formula & system & functional & remark & As 3d5/2 core-level binding energy (CLBE, Fermi-level reference, aligned to one measured peak) [eV] \\
\hline
uncovered, distorted (100) face of TaN in its cubic phase & As atom (bonded to 3 H, and to Ta of the surface) of intact adsorbed AsH3, adsorption density 0.65 nm⁻² & r2SCAN ΔSCF on r2SCAN+rVV10 geometries & its lab check passed, but had no case like this; the thin slab distorts; the surface is metastable, as it has a lower form; the slab is probably too thin, so it may be 0.4 eV off; its calibration, in a metal, may not carry over; at best metastable, as a reacted form is lower & 43.72 \\